Calculations on a two-dimensional crystal of indium monotelluride with PBE+D3(BJ) yield a calculated band gap of 1.16 eV. With PBE, we obtain for AlIn₄P₂As₃(112̄0) in R3m (8.5 Å thin film) a mean distance to the nearest neighbour of 2.543 Å, a distance between the film's outermost nuclei of 7.235 Å and a shortest distance between two atoms of 2.371 Å. Calculations on Zn₂CdMgO₄ in Amm2 with LDA yield a hole mass (harmonic mean over directions) of 0.452 m_e and an energy of mixing from MgZnO2 and CdZnO2 in the Cmmm structure of 14.11 meV/atom. Calculations on Mg₅Ge in R32 with PBE yield a lattice constant a of 5.403 Å and a lattice constant c of 15.28 Å. Calculations on fcc elemental silver(1 1 1) (14.4 Å thin film) with r²SCAN yield a density of states within about 0.2 eV of the Fermi level of 0.281 states/eV per atom. With PBE, we obtain for a V_Al× center in AlZr₂N MAX phase (calculated in a cell of 32 atoms) a density of states within about 0.4 eV of the Fermi level of 0.478 states/eV per atom. With r²SCAN, we obtain for TiNbC2 in P2/m a volume of 10.7 Å³/atom. Calculations on Zr₃N₂O₃ in Cmc2₁ with PBE yield a lattice constant a of 3.985 Å, a lattice constant b of 10.78 Å and a lattice constant c of 10.85 Å. Calculations on a Ga_Zn center (site 1 of 5) in ordered ZnSe₀.₄Te₀.₆ in Cm (on 1 of 15 sublattice sites) with PBE yield a calculated widest gap near the Fermi level of 0.601 eV and a calculated gap between filled and empty levels of 0.000 eV. Calculations on FeNi(101̄0) in R3̄m (3.6 Å thin film) with PBE yield a mean distance to the nearest neighbour of 2.408 Å, a distance between the film's outermost nuclei of 2.710 Å and a shortest distance between two atoms of 2.386 Å. Calculations on triniobium tin(1 1 1) in Pm3̄m (9.6 Å thin film) with PBE+rVV10L (remark: doubtful: the k-mesh, or the interpolation on it, may be too coarse) yield a density of states within about 0.2 eV of the Fermi level of 1.075 states/eV per atom. With HSE06@PBE, we obtain for Li₂SbNbO₆(112̄0) in R3̄ (10.4 Å thin film) an ionization energy of 8.48 eV. With PBE+U, we obtain for AlCuK₄F₈ in C2/m a calculated widest gap near the Fermi level of 1.812 eV and a calculated gap between filled and empty levels of 1.812 eV. With PBEsol, we obtain for ordered Mg₀.₅Cd₀.₅Te in P3m1 a lattice constant a of 4.575 Å and a lattice constant c of 7.464 Å. Calculations on CuLiO₂(1 0 0) in C2/m (10.0 Å thin film) with HSEsol (remark: doubtful: the step to a band edge, which was taken from another method's bands, may not hold here) yield an ionization energy of 7.70 eV. Calculations on the (110) surface of NaLiSe in F-43m (13.8 Å film) with SCAN (remark: doubtful: the cells may differ in a second way, such as a distortion that only some of them made, so their differences needn't come from the stated change) yield an ionization energy of 4.64 eV.